[HISS] GeO4V (No. 82), -3% [001] uniaxial strain, lateral dimensions fixed: lowest Γ-point phonon frequency excluding acoustic modes (imaginary reported as negative) = 130.6 cm⁻¹
[PET-OMat-S (machine-learned potential)] half-Heusler AsCoZr, biaxially strained by +2.4% in the (001) plane, cell otherwise fixed: lowest Γ-point phonon frequency excluding acoustic modes (imaginary reported as negative) = 185.1 cm⁻¹
[r²SCAN] BGaHfTi2 (No. 123): lowest Γ-point phonon frequency excluding acoustic modes (imaginary reported as negative) = 105.8 cm⁻¹
[GGA-PBEsol] AsCTi2 (No. 160): lowest Γ-point phonon frequency excluding acoustic modes (imaginary reported as negative) = 153.3 cm⁻¹, ρph(300 K) in the ab plane = 27.57 μΩ-cm, c-axis electron-phonon resistivity at 300 K = 20.88 μΩ-cm, λep = 0.512, electron mean free path (EMFP) at 300 K = 4.330 nm